compound, symmetry, case, functional, remark, substitution energy [eV]
Ca3PtNi8, R-3m, "Ba at the Ca position (20-fold site), 1 out of 9", r2SCAN+rVV10, doubtful: it includes the strain energy of another functional's geometry, 1.24
BaCu2Al3, Cmcm, "Ni substituting for Cu, 1 in 8", GGA-PBEsol, -, -0.57